When Na3Ba4AgTe4F4 (P-42m) is calculated with hybrid DFT (HSE06), the calculated E_g^SOC is 2.91 eV. When Cs2MgGeTe2Se2 (Cc) is calculated with HSE06+D3, the calculated minimum direct band gap is 2.11 eV, the calculated E_g^SOC is 1.98 eV, the density is 4.55 g/cm3 and the formation energy ΔE_cp relative to the most competing phases is 40 meV/atom. We ran DFT (r2SCAN) on the (10-14) surface of YHfN2 (R-3m) and found that its work function is 1.6 eV. We ran DFT (r2SCAN) on a (0001)-oriented surface of BiMg2TaO6 (R3) and found that its surface energy per unit area is 1.1 J/m². We ran DFT (r2SCAN) on Ba8Ta16PoO23(PO4)16 (C2) and found that its calculated electronic band gap is 1.7 eV. We ran r2SCAN+U on NiAl2TiO6 (R3) and found that its magnetic moment is 0.0 μ_B/atom. We ran DFT (r2SCAN) on Sc5Zr10HgB28Bi (P3m1) and found that its magnetic moment is 0.0 μ_B/atom. When MoReB4 (P-6m2) is calculated with DFT (r2SCAN), the magnetic moment is 0.0 μ_B/atom.